Simulation summary

Q: What does ωB97M-V without VV10//ωB97X-D3(BJ) give for gaseous GaHMe (name: hydrido(methyl)gallium) (remark: not checked against measurements)?
A: The average static electronic dipole polarizability is 7.90 Å³.

Task: estimate the ωB97M-V without VV10//ωB97X-D3(BJ) result for gaseous SbMe2(SMe) (name: (methanethiolato)dimethylantimony) (remark: not checked against measurements).
Answer: average static electronic dipole polarizability 16.0 Å³

Task: estimate the ωB97M-V without VV10//ωB97X-D3(BJ) result for gaseous GeMe2(OMe)2 (name: dimethoxydimethylgermane) (remark: not checked against measurements).
Answer: average static electronic dipole polarizability 13.1 Å³

Task: estimate the ωB97M-V without VV10//ωB97X-D3(BJ) result for gaseous V(O)H (name: hydridooxovanadium) (remark: not checked against measurements).
Answer: average static electronic dipole polarizability 6.14 Å³